Within DFT (PBEsol), the (10-10) surface plane of LiTl₂TiCl₆ (lithium thallium titanium chloride) in P-3m1, no. 164 (film 17.8 angstroms in thickness) is found to have a N(E) within ~0.2 eV of EF of 0.607 states/eV per atom, an electron spin polarization in an energy window around EF of 100 % and a largest on-site spin moment of 0.825 μ_B. The (010) surface of Ag2GeTe3 in Imm2 (13.1 Å film) was studied in r2SCAN meta-GGA, where its N(E) within ~0.2 eV of EF equals 0.234 states/eV per atom. The (1 0 0) surface plane of Rh₂CoSn intermetallic in I4/mmm, no. 139 (film 4.0 angstroms in thickness) was studied in DFT (PBEsol) (remark: doubtful), where its N(E) within ~0.2 eV of EF equals 1.249 states/eV per atom. The (100) surface of LaCo2B2 in I4/mmm (7.1 Å film) was studied in DFT-LDA, where its N(E) within ~0.2 eV of EF equals 0.754 states/eV per atom. Within DFT-LDA, the (010) surface of Mn3Ga2Al in Cmmm (11.4 Å film) is found to have a N(E) within ~0.2 eV of EF of 0.730 states/eV per atom, an electron spin polarization in an energy window around EF of -6.13 % and a largest on-site spin moment of 3.442 μ_B. Within GAM, Ru₂PtCuAl₂ intermetallic in P4/mmm, no. 123 is found to have a N(E) within ~0.2 eV of EF of 0.971 states/eV per atom. Within HSE06 hybrid DFT, CaAg₂GeSi in I4mm, no. 107 is found to have a N(E) within ~0.2 eV of EF of 0.237 states/eV per atom. Within HSE06 hybrid DFT, the (001) surface of bct Sn in I4/mmm (16.9 Å film) is found to have a N(E) within ~0.2 eV of EF of 0.427 states/eV per atom.